Ga$_2$Pd$_2$Ba$_3$ (space group #71), (100) slab, 8.7 Å film by HSE06 -> density of states within about 0.2 eV of the Fermi energy 0.610 states/eV per atom